With HISS+SOC, we obtain for the (110) surface of TaWMo (space group I4mm) (13.5 Å film) a work function φ of 4.80 eV. Calculations on Be₆NiZn (space group R3̄m) with DFT-PBEsol yield a formation energy from the elements of -0.09 eV/atom. With WC, we obtain for Na₂TlNbO₄ (space group I4̄2m) a theoretical width of the largest electronic gap close to EF of 3.381 eV and a theoretical electronic gap between occupied and empty levels of 3.381 eV. With PET-OMat-S+D3(BJ) (machine-learned potential), we obtain for a neutral Na vacancy in KNa2Au3P2 (space group R-3m) (32-atom cell, from the pure elements) a formation energy E_f of 1.53 eV.